Calculated properties

Crystal  Space group  System  Functional  Density of states within about 0.4 eV of the Fermi level [states/eV per atom]
Pt₂In₃  No. 164  Sc_Pt, 1 out of 12  mBEEF  0.284